Compound & Symmetry & Method & Transverse speed of sound in a polycrystal [km/s] & Elastic Debye temperature [K] \\
\hline
SrMgO4 & C2 & DFT-PBEsol & 3.094 & 450.0 \\
RbKI$_{2}$BrCl & P1 & DFT-PBEsol & 1.065 & 103.9 \\